Calculated properties

α-cristobalite SiO$_2$(101) with a single-silanol density of 4.9 nm⁻², band of the O-H stretch of hydrogen-bonded OH bonded to Si (one mode per cell) at the reacting site before the step B-O-H* + Hf(NMe2)4 → B-O-Hf(NMe2)3* + HNMe2 (earlier: BCl3 binds at O-H and loses Cl as HCl, then H2O replaces the grafted group's Cl with OH, releasing HCl (twice)), 1.6 nm² supercell | DFT-PBEsol (remark: not checked against measurements) | infrared intensity (per cell, field normal to the surface) 66 km/mol